Calculated properties

PBEsol gives interstitial fluorine in an a-HfO₂ stack contacted on both sides by TiN(001) electrodes, with an O excess of 5.2 nm⁻² (interface 1, 2.3 Å on the electrode side, density per area 8.6×10¹³ cm⁻²) (remark: one site in one model; the defect moves or rebonds away from this site; only metastable here; includes a wider rearrangement of the stack; another form of the defect shifts it differently; only its sign was checked against measurements) an electron Schottky barrier shift (positive if the effective work function rises) of -0.17 eV.
r2SCAN gives an O vacancy in a stack of orthorhombic Hf0.5Zr0.5O2 between TiN(111) electrodes (3.6 Å from the electrode's outer plane at interface 2, in the orthorhombic Hf0.5Zr0.5O2, at a site bonded to 2 Hf + 1 Zr, 6.3×10¹³ per cm²) (remark: one site in one model; the oxide holds a little charge at the Fermi level; only its sign was checked against measurements) an electron Schottky barrier shift (positive if the effective work function rises) of 0.06 eV.
HSE06 predicts that O interstitial in a TiN(001)/amorphous ZrO₂/TiN(001) stack with 5.2 additional O per nm² (interface 1, 2.3 Å on the electrode side, density per area 8.6×10¹³ cm⁻²) (remark: one site in one model; the defect moves or rebonds away from this site; includes a wider rearrangement of the stack; another form of the defect shifts it differently; only its sign was checked against measurements) has an electron Schottky barrier shift (positive if the effective work function rises) of -0.12 eV.